First-principles data

compound & case & functional & remark & result \\
\hline
rutile TiO$_2$ codoped with 1 Y_Ti and 1 Ta_Ti per 8 f.u. & most stable arrangement identified, unstressed, Cm (No. 8), ideal rutile frame with a ≤ b, mechanically clamped monodomain at 0 K & r2SCAN+rVV10 with PBEsol's Born charges and ε∞ & this method missed its lab check; a very soft mode makes the permittivity uncertain along one axis; the cell is polar, so this may be a frozen ferroelectric's response; undoped rutile TiO2 comes out much too soft & orientationally averaged static dielectric constant 165; static k-value in the a direction 198; static κ along the b axis 198; c-axis static dielectric constant 100 \\
Hf$_{0.5}$Zr$_{0.5}$O$_2$ (polar orthorhombic Pca2₁) doped with Sc on 6.25% of the cation sublattice and charge-balanced by vacancies on 1.56% of O sites & (001)-oriented film at -2% biaxial strain, single Hf$_{15}$Zr$_{15}$Sc$_2$O$_{63}$ special quasirandom structure & r2SCAN+rVV10 & not checked against measurements & average low-frequency dielectric constant at constant strain 21.4; κ along the surface normal of the film (static, fixed strain) 23.8; mean high-frequency relative permittivity 4.86; clamped static relative permittivity along a (long axis) 18.5; ε$_{22}$^S (static) 21.8; static dielectric constant along the polar c axis at fixed strain 23.8 \\
anatase TiO$_2$ co-doped with 1 Be substituting for Ti and 2 interstitial H per 16 formula units & lowest-energy configuration found, relaxed to zero stress, space group P1, parent anatase axes with a ≤ b, single domain at 0 K and constant strain & LDA & the same calculation in r2SCAN+rVV10 missed its lab check & orientationally averaged static dielectric constant 41.1; static k-value in the a direction 45.7; static κ along the b axis 52.5; c-axis static dielectric constant 25.2 \\
ZrO$_2$ (polar orthorhombic Pca2₁) doped with Y on 6.25% of the cation sublattice and charge-balanced by vacancies on 1.56% of O sites & (111)-oriented film at +1% biaxial strain, single Zr$_{30}$Y$_2$O$_{63}$ special quasirandom structure & r2SCAN+rVV10 & not checked against measurements & average low-frequency dielectric constant at constant strain 26.8; κ along the surface normal of the film (static, fixed strain) 26.1; mean high-frequency relative permittivity 4.96; clamped static relative permittivity along a (long axis) 21.8; ε$_{22}$^S (static) 27.9; static dielectric constant along the polar c axis at fixed strain 30.7 \\
SrHfO$_3$ in its perovskite form & (111) film at 0% biaxial strain, space group Pnma, pseudocubic axes a ≤ b ≤ c, single domain at 0 K and fixed strain & LDA & not checked against measurements & orientationally averaged static dielectric constant 28.2; static ε$_r$ perpendicular to the film surface 29.1; static k-value in the a direction 29.4; static κ along the b axis 27.6; c-axis static dielectric constant 27.6 \\
La-doped monoclinic Hf$_{0.5}$Zr$_{0.5}$O$_2$ (P21/c) with 6.25% of cation sites doped, charge-compensating O vacancies on 1.56% of O sites and uncompensated O vacancies on a further 1.56% & unstressed, disorder represented by a single Hf$_{15}$Zr$_{15}$La$_2$O$_{62}$ quasirandom cell & GGA-PBEsol & not checked against measurements; the gap is narrow, which makes responses unsure & average low-frequency dielectric constant at constant strain 22.3; mean high-frequency relative permittivity 6.44; smallest principal component of the clamped static dielectric tensor 17.6; ε$_2$^S (static, ε$_1$^S ≤ ε$_2$^S ≤ ε$_3$^S, principal values) 22.4; largest principal static relative permittivity ε^S 26.9 \\
Hf$_{0.5}$Zr$_{0.5}$O$_2$ (polar orthorhombic Pca2₁) doped with Lu on 6.25% of the cation sublattice and charge-balanced by vacancies on 1.56% of O sites & unstressed, disorder represented by a single Hf$_{15}$Zr$_{15}$Lu$_2$O$_{63}$ quasirandom cell & r2SCAN+rVV10 & - & average low-frequency dielectric constant at constant strain 22.6; clamped static relative permittivity along a (long axis) 19.7; ε$_{22}$^S (static) 23.9; static dielectric constant along the polar c axis at fixed strain 24.1 \\
Si-doped t-HfO$_2$ (P42/nmc, 6.25% Si on cation sites) & unstressed, disorder represented by a single Hf$_{30}$Si$_2$O$_{64}$ quasirandom cell & r²SCAN & the same calculation in r2SCAN+rVV10 missed its lab check; the tetragonal cell is distorted, and is tetragonal only on average; the cell is held, and may deform if free; functionals disagree widely & average low-frequency dielectric constant at constant strain 106.1; smallest principal component of the clamped static dielectric tensor 19.3; ε$_2$^S (static, ε$_1$^S ≤ ε$_2$^S ≤ ε$_3$^S, principal values) 45.8; largest principal static relative permittivity ε^S 253.2 \\